DFT results

| compound | space group | theory | result |
|---|---|---|---|
| ZrTi2Pd4As4 (zirconium titanium palladium arsenide) | #6 | DFT (r2SCAN) | single-crystal elastic constant C44 56.5 GPa; single-crystal elastic constant C55 54.1 GPa; single-crystal elastic constant C66 67.5 GPa; single-crystal elastic constant C15 3.1 GPa; single-crystal elastic constant C25 -1.6 GPa; single-crystal elastic constant C35 5.7 GPa |
| Y-Zn-Al compound Y3Zn4Al7 | #12 | DFT (r2SCAN) | mean Bader effective charge QB of Y 1.54 e; mean Bader effective charge QB of Zn -1.66 e; mean Bader effective charge QB of Al 0.29 e |
| Nb-Pt-Ag compound Nb2Pt9Ag | #123 | DFT (r2SCAN) | 4d-projected local density of states at the Fermi level per eV per niobium atom 0.32; 5d-projected local density of states at the Fermi level per eV per platinum atom 0.43; 4d-projected local density of states at the Fermi level per eV per silver atom 0.19 |
| K2Pb(CO3)2 | R-3m | DFT (r2SCAN) | electron eff. mass (ab plane) 0.54 m_0; electron mass parallel to the c-axis 1.1 m_0 |
| ordered Cs3AgBr1.5Cl0.5 | #12 | r²SCAN+rVV10 shifted to the HSE06 gap | refractive index n (λ → ∞) 1.86; electronic dielectric constant 3.45; refractive index n (λ = 589 nm) 2.08; zero-frequency electronic birefringence Δn(0) 0.033; double refraction for 589 nm light 0.154; threshold energy for direct absorption of 1 per micrometer 2.60 eV |
| C10H16N2O3S4 | #15 | r²SCAN+rVV10 | convex hull distance ΔE_hull 243 meV atom⁻¹; E_coh per atom 4.32 eV atom⁻¹; crystal density 1.60 g cm⁻³ |
| Pt2AgB (platinum silver boride) | #166 | DFT (r2SCAN) | imaginary part of the interband dielectric function at 3 eV 10; imaginary part of the interband dielectric function at 5 eV 7.4 |
| CsCaUCl6 (cesium calcium uranium chloride) | #163 | r²SCAN+U shifted to the HSE06 gap | refractive index n (λ → ∞) 1.61; electronic dielectric constant 2.58; refractive index n (λ = 589 nm) 1.63; zero-frequency electronic birefringence Δn(0) 0.016; double refraction for 589 nm light 0.019; Vd 26 |
| Sr-Mg-Ga compound SrMgGa2 | #62 | DFT (r2SCAN) | 4d-projected local density of states at the Fermi level per eV per strontium atom 0.48; 4s-projected local density of states at the Fermi level per eV per gallium atom 0.028; 4p-projected local density of states at the Fermi level per eV per gallium atom 0.49 |
| Sc-Ni-Au compound ScNi4Au | #216 | r²SCAN+SOC | orbital moment per Ni atom (M ∥ a) 0.029 Bohr magnetons |
| Gd-Ga compound GdGa6 | #125 | DFT (r2SCAN) | DOS(EF) 0.14 per eV per atom |
| Cu2 Fe1 S4 Si1 | #121 | DFT (r2SCAN) | avg. Bader vol. (Cu) 13.4 Å3; avg. Bader vol. (Fe) 13.2 Å3; avg. Bader vol. (Si) 6.2 Å3; avg. Bader vol. (S) 24.1 Å3 |